Task: estimate the r2SCAN+SOC result for Nb₂LaKO₆ (space group P4/mmm) ([001]–[100] shear strain: +1.8%).
Answer: density of states within about 0.2 eV of the Fermi level 0.287 states/eV per atom

Q: What does r2SCAN+rVV10 give for GaBNP (space group P-6m2) (+0.5% biaxial strain parallel to (0001))?
A: The electron effective mass is 0.25 m_e.